DFT results

Compound & Theory & Remark & Result \\
\hline
interstitial H in amorphous In-Ga-Mg oxide (In:Ga:Mg = 1:1:1) & HISS & a learned potential made the glass; not checked against measurements; some of its traps are shallow in r2SCAN, and may ionise in a larger cell & std. dev. of the charge-state transition level ε(+1/-1) over sites 0.19 eV; σ[ε(+1/-1)] over sites, any downhill hops included for each charge state 0.18 eV \\
a-In-Ge-O (In:Ge = 5:1) containing an H_i defect & r²SCAN & a learned potential made the glass; not checked against measurements; the RPA puts such levels lower in energy; some of its traps are shallow in r2SCAN, and may ionise in a larger cell & std. dev. of the charge-state transition level ε(+1/-1) over sites 0.16 eV; σ[ε(+1/-1)] over sites, any downhill hops included for each charge state 0.16 eV \\
single H substituting for one O in amorphous Ga–Sn oxide of composition Ga:Sn = 1:1 & HSE06 (relaxed in HSE06) & a learned potential made the glass; not checked against measurements; the RPA puts such levels lower in energy; some of its traps are shallow in r2SCAN, and may ionise in a larger cell; at some sites another trap is over 1 eV lower & std. dev. of the charge-state transition level ε(+1/-1) over sites 0.33 eV; σ[ε(+1/-1)] over sites, any downhill hops included for each charge state 0.45 eV \\
H_i in low-density a-InGaZnO$_4$ (ρ = 5.24 g/cm³) & r²SCAN & a learned potential made the glass; not checked against measurements; the RPA puts such levels lower in energy; some of its traps are shallow in r2SCAN, and may ionise in a larger cell & std. dev. of the charge-state transition level ε(+1/-1) over sites 0.19 eV; σ[ε(+1/-1)] over sites, any downhill hops included for each charge state 0.18 eV \\
V_O in a-In-Ga-O (In:Ga = 2:1) & r²SCAN & a learned potential made the glass; not checked against measurements; the RPA puts such levels lower in energy; some of its traps are shallow in r2SCAN, and may ionise in a larger cell; leaves out sites that trap nothing; at some sites another trap is over 1 eV lower & std. dev. of the charge-state transition level ε(+2/0) over sites 0.34 eV \\